Q: What does DD-PBE0 on HSE06 geometries give for a Hf-for-Ga substitution in GaP (charge -1, spin 1, about C3v symmetry, nucleus: Ga with 4 P at 2.35 to 2.36 Å, 7.73 Å from the atom with the most spin, mean of 6 alike) (remark: rough, as it's sensitive to the k-mesh; the isotropic part lacks core polarization)?
A: The isotropic ⁶⁹Ga hyperfine coupling a is 10.9 MHz and the axial ⁶⁹Ga hyperfine coupling b (A∥ = a + 2b) is 0.38 MHz.

Q: What does DFT-HSE06 give for Al on Ga's site next to Fe on Ga's site in wurtzite GaN (P63mc) (charge 0, spin 5/2, about C1 symmetry, nucleus: Ga with 4 N at 1.95 Å, 3.2 Å from the atom with the most spin) (remark: the isotropic part lacks core polarization)?
A: The isotropic ⁶⁹Ga hyperfine coupling a is 6.38 MHz and the axial ⁶⁹Ga hyperfine coupling b (A∥ = a + 2b) is 0.94 MHz.

Task: estimate the DFT-HSE06 result for interstitial O next to a Ge-for-Ga substitution in beta-Ga2O3 (charge 0, spin 1/2, on the Ga site with 4 O at a mean 1.84 Å, about C1 symmetry, nucleus: Ga with 4 O at 1.83 to 1.86 Å, 2.64 Å from the atom with the most spin) (remark: this charge is never the stable one; the isotropic part lacks core polarization).
Answer: isotropic ⁶⁹Ga hyperfine coupling a -36.8 MHz and axial ⁶⁹Ga hyperfine coupling b (A∥ = a + 2b) -0.68 MHz

Task: estimate the DD-PBE0 on HSE06 geometries result for a W-for-Ga substitution in AsGa (charge +1, spin 1, about Td symmetry, nucleus: Ga with 4 As at 2.45 to 2.46 Å, 8.01 Å from the atom with the most spin, mean of 12 alike) (remark: the isotropic part lacks core polarization).
Answer: isotropic ⁶⁹Ga hyperfine coupling a 2.57 MHz and axial ⁶⁹Ga hyperfine coupling b (A∥ = a + 2b) 0.19 MHz